{"formula": "Sr4Pd3Sn", "sg": "Pmm2", "xc": "r²SCAN", "mean atomic volume [Å³ per atom]": 29.8}